According to SevenNet-l3i5 (machine-learned potential), F substituting for C in Zr3CN [R3c] (1 in 6) has a substitution energy E_sub of -1.94 eV. At the DFT-PBEsol level, Sb_Sn in a sheet of ZrSnSe4 (on 1 of 6 sublattice sites) shows a substitution energy E_sub of 0.22 eV. According to DFT-r2SCAN, N_P (next to 3 Al and 1 P) in GaAlP2 [R3m, rhombohedral] (on 1 of 14 sublattice sites) has a substitution energy E_sub of 0.10 eV. According to MACE-MPA-0 (machine-learned potential), Ta_Ti (site 2 of 6) in Zr2Ti3 [Cm, monoclinic] (on 1 of 18 sublattice sites) has a substitution energy E_sub of 0.21 eV. At the MACE-MPA-0 (machine-learned potential) level, vanadium at the Ge position in GeSi2N4 [I-42d, tetragonal] (on 1 of 4 sublattice sites) shows a substitution energy E_sub of -0.65 eV. At the MACE-MPA-0 (machine-learned potential) level, Sn_In in InGa2AsSb2 [I-4m2, tetragonal] (on 1 of 5 sublattice sites) shows a substitution energy E_sub of 0.32 eV. According to DFT-r2SCAN, P_S (next to 1 Mg and 3 Zn) in Mg2CdZnS4 [R3m, rhombohedral] (on 1 of 16 sublattice sites) has a substitution energy E_sub of 2.74 eV. At the rSCAN level, Ta_V in VCoSi [I-4m2, tetragonal] (biaxially strained by -1% in the ordered crystal's own (001) plane, 1 out of 8) (remark: doubtful: it includes the strain energy of another functional's geometry) shows a substitution energy E_sub of 0.09 eV. According to DFT-r2SCAN, Ag_Mg in MgCu3S2Se2 [P3m1, trigonal] (on 1 of 4 sublattice sites) has a substitution energy E_sub of 3.38 eV. According to SevenNet-l3i5 (machine-learned potential), Ni substituting for Si (next to 2 Mo, 5 Si and 3 W) in W2MoSi6 [C2/m] (1 in 30) has a substitution energy E_sub of 0.80 eV. At the DFT-PBE level, Zr_In in InHF2 [P4/mmm, tetragonal] (on 1 of 8 sublattice sites) (remark: doubtful) shows a substitution energy E_sub of -4.19 eV. At the DFT (LDA) level, P_C (site 2 of 3) in SiGe5C6 [P31m, trigonal] (on 1 of 18 sublattice sites) (remark: doubtful: it includes the strain energy of another functional's geometry) shows a substitution energy E_sub of 2.09 eV. At the SCAN level, Al_Ge in SnGeO4 [Pc, monoclinic] (on 1 of 4 sublattice sites) (remark: doubtful: it includes the strain energy of another functional's geometry) shows a substitution energy E_sub of -1.23 eV. At the DFT-PBE level, Pd_Pt in ZrPtSi [Pnma, orthorhombic] (on 1 of 8 sublattice sites) shows a substitution energy E_sub of 0.45 eV. At the PBE+D3 level, Al substituting for Zn in Mg2Zn2S3Te [Amm2] (1 in 8) (remark: doubtful: it includes the strain energy of another functional's geometry) shows a substitution energy E_sub of 0.66 eV. According to PET-OMat-S (machine-learned potential), Ti_Mo in WMoN2 [Pmc21, orthorhombic] (on 1 of 8 sublattice sites) has a substitution energy E_sub of -2.20 eV. According to SevenNet-l3i5 (machine-learned potential), Nb_Ti in Ge2TiSnO6 [R3m, rhombohedral] (on 1 of 4 sublattice sites) has a substitution energy E_sub of 1.36 eV. According to DFT-PBEsol, Sb_Ge in GeCu2O4 [Fddd, orthorhombic] (on 1 of 4 sublattice sites) (remark: doubtful) has a substitution energy E_sub of 1.20 eV. At the DFT-PBE level, Sb_Sn (site 3 of 4) in SnSi2 [Cm, monoclinic] (on 1 of 12 sublattice sites) (remark: doubtful: it includes the strain energy of another functional's geometry) shows a substitution energy E_sub of 0.36 eV. At the revTPSS level, In substituting for Al (site 1 of 3) in Al2O3 [R-3] (1 in 16) (remark: doubtful: it includes the strain energy of another functional's geometry) shows a substitution energy E_sub of 5.09 eV. According to DFT (LDA), Br_Te in InGa3TeSe3 [P3m1, trigonal] (biaxially strained by -0.75% in the ordered crystal's own (0001) plane, 1 out of 4) (remark: doubtful: it includes the strain energy of another functional's geometry) has a substitution energy E_sub of -0.29 eV. According to optB88-vdW, Ga substituting for Al (next to 9 Al and 5 Ru) in Ru2Al3 [I4/mmm] (1 in 27) (remark: doubtful: it includes the strain energy of another functional's geometry) has a substitution energy E_sub of 0.74 eV. According to DFT-PBEsol, Mg_Cd in hawleyite (CdS) (on 1 of 16 sublattice sites) (remark: doubtful) has a substitution energy E_sub of -1.58 eV. According to DFT-PBEsol, P_Ge (site 8 of 9) in SnGe9 [Cm, monoclinic] (on 1 of 27 sublattice sites) has a substitution energy E_sub of 0.56 eV. According to DFT-r2SCAN, O_N (next to 2 In and 4 Sc) in Sc3InN4 [Cmmm, orthorhombic] (on 1 of 16 sublattice sites) (remark: doubtful: it includes the strain energy of another functional's geometry) has a substitution energy E_sub of -2.56 eV. At the DFT-PBEsol level, In_Si in Co3NiSi8 [Pm-3m, cubic] (on 1 of 16 sublattice sites) (remark: doubtful: it includes the strain energy of another functional's geometry) shows a substitution energy E_sub of 1.97 eV. According to DFT-r2SCAN, Lu_Y in Ce2YO3 [P-3m1, trigonal] (on 1 of 4 sublattice sites) has a substitution energy E_sub of 0.14 eV. According to DFT-PBEsol, Cd_Cu in Au3Cu [P4/mmm, tetragonal] (on 1 of 8 sublattice sites) has a substitution energy E_sub of -0.02 eV. According to DFT-PBE, Bi substituting for Mo in 2H-MoTe2 [P63/mmc] (under -2% of biaxial strain in the (0001) plane, 1 in 8) (remark: doubtful: it includes the strain energy of another functional's geometry) has a substitution energy E_sub of 3.47 eV. According to rev-vdW-DF2, As_Te (site 2 of 7) in GeBi2Sb2Te7 [P3m1, trigonal] (on 1 of 21 sublattice sites) (remark: doubtful) has a substitution energy E_sub of 0.69 eV. At the DFT-r2SCAN level, Ga substituting for Hg (site 1 of 2) in Hg5In2Te8 [I-4m2] (1 in 10) (remark: doubtful: it includes the strain energy of another functional's geometry) shows a substitution energy E_sub of -0.07 eV. At the DFT (LDA) level, Al substituting for Si (site 2 of 2) in 4H-SiC [P63mc] (1 in 16) (remark: doubtful: it includes the strain energy of another functional's geometry) shows a substitution energy E_sub of 1.80 eV.